crystal & symmetry & system & method & remark & result \\
\hline
Mg3RhO6 & R-3 & - & r²SCAN & doubtful: a missing or small moment may come from starting with too little spin, or none & electronic DOS in a window of about ±0.4 eV centered on the Fermi energy 0.633 states/eV per atom \\
Ta7Co6 μ phase & - & 6 GPa & WC & - & electronic DOS in a window of about ±0.4 eV centered on the Fermi energy 1.019 states/eV per atom \\
PbHfSiO5 & C2/c & - & SCAN0 & - & calculated energy gap 5.56 eV \\
Mn6C2O & P-42_1m & - & HSE12 & - & electronic DOS in a window of about ±0.4 eV centered on the Fermi energy 0.261 states/eV per atom; spin polarization near the Fermi level -32.70 %; maximum spin magnetic moment on a single atom 3.825 μ_B \\
C4H6N4O3S2 & P-1 & - & DFT-LDA & - & calculated energy gap 3.21 eV \\
SrBiFeZrO6 & R3 & - & TASK & not the ground state & net magnetic moment μ 0.50 μB per atom \\
Ga4Al3N3Sb4 & R3m & - & GGA-PBEsol & - & electronic DOS in a window of about ±0.4 eV centered on the Fermi energy 0.333 states/eV per atom \\
Pt7Sn & Fm-3m & - & r²SCAN & - & polycrystalline Poisson's ratio ν (Hill average) 0.403; isotropic aggregate VP 4.018 km s⁻¹; transverse sound velocity vt of the polycrystalline aggregate 1.622 km s⁻¹; Debye temperature from elastic constants 217.7 K \\
CuAuInSn2 & P3m1 & - & DFT-LDA & - & bulk modulus B 72 GPa \\
YLuTa2N4O2 & Fmm2 & - & GGA-PBEsol & - & formation energy per atom -1.97 eV per atom \\
Cd3Zn5S6Te2 & P3m1 & - & Stillinger-Weber (force field) & - & G_VRH 37.64 GPa; E_VRH 98.62 GPa; C11 154.7 GPa; C12 67.48 GPa; C13 52.85 GPa; C33 128.3 GPa \\
MgTiN2 & P3m1 & - & PET-OMat-S (machine-learned potential) & - & minimum optical phonon frequency ω_min at the Γ point (imaginary modes negative) 56.05 cm^-1 \\